Compound  Space group  System  Functional  Work function Φ [eV]
MgSc₃In₂  P4/mmm  (110) surface, 7.5 Å slab  SCAN+rVV10  4.09
Zn4Al3  P63/m  (0001) surface, 4.6 Å film  r²SCAN  4.25
Mg₂Ag₂In  P4/mbm  (100) surface, 11.3 Å slab  r²SCAN  3.74
TiIrAl₂  -  film with its surfaces parallel to the (100) planes, with a thickness of about 8 Å  r²SCAN  4.36
Fe₂Co₃Ni₂  C2/m  (100) surface, 3.8 Å slab  r²SCAN  4.19
YAuCuSi₂  I-4m2  (100) surface, 12.1 Å slab  HSE  4.20
PdAu₂In  I-4m2  (100) surface, 10.3 Å slab  optB86b-vdW  4.84
Mg₄NiO₅  C2/m  (100) surface, 8.6 Å slab  vdW-DF2  4.48